Simulation summary

AlGaPSb [Pmc21] by PBEsol → B<sub>0</sub> 66 GPa
tetragonal Ba<sub>2</sub>BiRb<sub>2</sub>Sb [P-4m2, tetragonal] by PBEsol → B<sub>0</sub> 19 GPa
rhombohedral InO<sub>6</sub>Sc<sub>3</sub> [R-3, rhombohedral] by MACE-MPA-0 (machine-learned potential) → B<sub>0</sub> 159 GPa
SrLi2O2 [I41/amd] by rigid-ion Morse (force field) → B<sub>0</sub> 61 GPa